DFT results

At the PBE0@PBE level, a 2D slab of Cd4IBr5Cl2 (remark: doubtful) shows an electron affinity of 3.11 eV.
At the HSEsol level, Al3NPAs (11-20) (space group P3m1, No. 156) (film thickness 7.3 Å) shows an electron affinity of 3.72 eV.
According to PBE, SnZnO3 (100) (space group C2/m, No. 12) (film thickness 12.6 Å) has an electron affinity of 5.54 eV.
At the HSE06@PBE level, a sheet of MoSeTe (space group P63mc) (2 layers) (remark: doubtful) shows an electron affinity of 3.11 eV.
According to PBEsol, AlGaB2N4 (010) (space group Cm, No. 8) (film thickness 7.1 Å) has an electron affinity of 3.23 eV.
In experiments on SnO (P4/nmm), the electron affinity is 3.8 eV (printed film about 4 nm thick, UPS). At the rVV10 level, a sheet of SnO (space group Pnma) (4 layers) shows an electron affinity of 3.38 eV.
According to PBEsol, CuPt-ordered Ga2PAs (11-20) (space group R3m, No. 160) (film thickness 9.8 Å) has an electron affinity of 4.35 eV.
At the PBE level, ZnMgO2 (11-20) (space group R3m, No. 160) (film thickness 4.9 Å) shows an electron affinity of 3.47 eV.
At the LDA level, the (001) surface of Nb3N5 (space group Cmcm) (5.2 Å film) shows an electron affinity of 5.16 eV.
As measured, SnS2 (P-3m1) has an electron affinity of 4.16 eV (single crystal, 300 K, slight surface contamination, possible band bending, XPS and IPES). According to PBE+D3(BJ), a sheet of 2H-SnS2 (space group P-3m1) (4 layers) has an electron affinity of 5.20 eV.
Experimentally, Si3N4 (amorphous) has an electron affinity of 2.1 eV. At the PBE+D3(BJ) level, beta-Si3N4 (0001) (film thickness 5.8 Å) shows an electron affinity of 3.83 eV.
At the LDA level, a 2D slab of SnGeSe2 (remark: doubtful) shows an electron affinity of 3.91 eV.
At the PBEsol level, NbLaBa2O6 (010) (space group C2/m, No. 12) (film thickness 12.3 Å) shows an electron affinity of 1.84 eV.
Experimentally, TiO2 (rutile, P42/mnm) has an electron affinity of 4 eV. According to PBEsol, the (100) facet of rutile (TiO2) (film thickness 11.5 Å) has an electron affinity of 5.57 eV.
According to LDA, a 2D slab of ZrHf2S6 (space group C2/m, No. 12) (1-layer) has an electron affinity of 5.54 eV.
In experiments on SiO2 (amorphous), the electron affinity is 0.9 eV (298 K). At the HSE06@PBE level, rutile-type SiO2 (100) (film thickness 12.7 Å) shows an electron affinity of 3.41 eV.
According to LDA, a 2D slab of Sn2GeSSe5 (space group Cm, No. 8) (thickness of 3 layers) (remark: doubtful) has an electron affinity of 5.84 eV.
At the PBE+D3(BJ) level, a 2D slab of TiS3 (space group P2_1/m, No. 11) (1-layer) shows an electron affinity of 5.09 eV.
At the rVV10 level, a 2D slab of Hf3S5Se (space group Cm, No. 8) (thickness of 2 layers) shows an electron affinity of 5.26 eV.
At the r2SCAN level, wurtzite SiC (10-10) (H-terminated 10.7 Å slab) shows an electron affinity of 2.00 eV.
When AlN (wurtzite, P63mc) is measured, the electron affinity is 1.9 eV (298 K). At the PBE level, wurtzite AlN (10-10) (space group P6_3mc, No. 186) (film thickness 10.8 Å) shows an electron affinity of 3.01 eV.
According to PBE, the (010) surface of Ge2Sb2Se5 (space group Cm) (11.2 Å film) has an electron affinity of 3.78 eV.
At the PBE+D3(BJ) level, a sheet of Bi5SbSeTe8 (space group Cm) (1 layer) shows an electron affinity of 4.39 eV.
At the HSE06 level, a 2D slab of As4P3Br3 (remark: doubtful) shows an electron affinity of 4.32 eV.
At the PBEsol level, the (100) surface of rutile GeO2 (space group P42/mnm) (13.3 Å film) shows an electron affinity of 6.32 eV.
In experiments on HfO2 (phase not stated), the electron affinity is 2.5 eV. According to revPBE, the (100) surface of HfO2 (space group P42/nmc) (8.8 Å film) has an electron affinity of 1.77 eV.
At the PBEsol level, Al2GaAs2Sb (11-20) (space group P3m1, No. 156) (film thickness 4.1 Å) shows an electron affinity of 3.76 eV.
At the rev-vdW-DF2 level, a 2D slab of 2H-WSSe (1-layer) (remark: doubtful) shows an electron affinity of 3.38 eV.
At the PBE level, the (001) surface of Hg2P3Cl (space group C2/c) (11.2 Å film) shows an electron affinity of 4.74 eV.
According to PBE, Sn3Ge2Si (11-20) (space group P3m1, No. 156) (H-terminated 6.4 Å slab) has an electron affinity of 3.83 eV.
At the PBEsol level, La4N3H3 (100) (space group P2/m, No. 10) (film thickness 6.0 Å) shows an electron affinity of 2.39 eV.
At the HSE06@PBE level, Mg2SSe (11-20) (space group R3m, No. 160) (film thickness 10.1 Å) shows an electron affinity of 2.89 eV.